First-principles data

We ran r²SCAN on orthorhombic InGaAlP3 (space group Imm2) ((001) in-plane biaxial strain of +2%) and found that its electron band mass is 0.23 m₀.

We ran GGA-PBEsol on LaScSi2O7 (space group C2) and found that its electron band mass is 2.03 m₀.

We ran rev-vdW-DF2 on rock salt lead sulphide (+2.4% axial strain in the [001] direction) and found that its electron band mass is 0.15 m₀. In experiments on unstrained PbS (Fm-3m), the electron mass is 0.1 m_e.

We ran r²SCAN+rVV10 on tetragonal Sn5MgO6 (space group P4mm) and found that its electron band mass is 0.37 m₀.

When BaCaTi2O6 (space group P4mm) (-1.5% biaxial strain in the (001) plane) is calculated with MS2, the electron band mass is 0.79 m₀.

We ran GGA-PBEsol on monoclinic ordered In0.5Ga1.5O3 (space group Cm) and found that its electron band mass is 0.22 m₀.

We ran r²SCAN on monoclinic H2CdGeO4 (space group Pm) ((001) in-plane biaxial strain of -1%) and found that its electron band mass is 0.28 m₀.

When trigonal trimagnesium diarsenide ((10-10) in-plane biaxial strain of -1%) is calculated with GGA-PBE (remark: doubtful: the k-points may have missed a band edge, or a crossing of bands), the electron band mass is 0.32 m₀.